Calculations on the reaction Ir(MeCp)(cod)(g) + 75/2 N2O(g) → Ir(s) + 14 CO2(g) + 75/2 N2(g) + 19/2 H2O(g) (cod: 1,5-cyclooctadiene) with optB88-vdW//rev-vdW-DF2 (remark: this method missed its lab check, putting depositions too far uphill) yield a ΔE_rxn (electronic) of -91.60 eV, a reaction free energy at 200 °C with each gas at 1 bar of -109.68 eV, a reaction free energy at 300 °C with each gas at 1 bar of -113.10 eV and a reaction free energy at 400 °C with each gas at 1 bar of -116.58 eV. With r²SCAN+rVV10, we obtain for HCl adsorbed on GaN(0001) with 3/4 ML F (three F per four top Ga atoms) (molecularly adsorbed at 0.95 per nm²) (remark: not checked against measurements; the slab has an unscreened polarization field; at best metastable, as a reacted form is lower in r2SCAN+rVV10) an adsorption energy E_ads (negative = exothermic) of -0.20 eV. Calculations on the gas-phase dissociative ionization e⁻ + InMeEt → InMe⁺ + C2H5 + 2 e⁻ with B2GP-PLYP-D3(BJ)//ωB97X-D3(BJ) (remark: not checked against measurements) yield a reaction threshold energy from thermochemistry at 0 K of 8.14 eV. With r²SCAN+rVV10, we obtain for Rh_3 adsorbed on the (2×2) O(hcp)/Ru(0001) surface at 0.25 ML O coverage (lowest-energy geometry found, no chemical reaction with the support) (remark: this method missed its lab check; rests on an intact structure that is metastable against reacting with the surface; the slab's magnetism may be an artefact) an energy per metal atom referenced to the bulk phase of the metal of 1.19 eV and an E_bind per atom, free-atom reference (positive = stable) of 4.60 eV. With r²SCAN+rVV10, we obtain for a short-circuited metal-insulator-metal stack (metal: Pt(111), insulator: wurtzite Al0.67Sc0.33N(0001)) (8 cation planes thick, ordered alloy with zigzag chains of the rarer cation, fcc Pt strained to fit the film, abrupt single-domain model, with 2/3 N added for each outermost cation at its top interface, polarized toward the top interface, at the interface that the polarization points away from) (remark: not checked against measurements) a d(outermost film cations–first electrode plane) of 2.57 angstrom, a buckling of the first electrode layer of 0.38 angstrom, a Bader charge summed over the near half of the electrode, per interface area of 0.55 e/nm², an average Bader charge of the film's outermost N atoms of -1.82 e and a greatest out-of-plane protrusion of the film's N atoms past its interfacial cation layer of 0.51 angstrom. With r²SCAN on r²SCAN+rVV10 geometries, we obtain for intact adsorbed AlCl3 on bare (0001)-oriented β-Si3N4 surface (coverage 0.67 × 10¹⁴ cm⁻²) (remark: the surface is metastable, as it has a lower form; at best metastable, as a reacted form is lower) an adsorbate-induced VL shift vs. the surface before adsorption of -0.27 eV. Calculations on the reaction BH2F* → BH2* + F* on Mo(111) with RPBE//rev-vdW-DF2 (remark: not checked against measurements) yield a ΔEr (each adsorbed species calculated separately) of -0.82 eV. Calculations on Be4B (space group P4/nmm) (r2SCAN structure) with PBEsol + Boltzmann transport with a constant mean free path (remark: the same calculation in r2SCAN missed its lab check; so anisotropic that a polycrystal's value can lie far from the mean) yield a 1/(e·abs(mean RH)) at 295 K of 8.88 ×10²² cm⁻³ and a carrier Hall mobility normalised to a mean free path of 1 nm at 295 K of 0.500 cm²/Vs.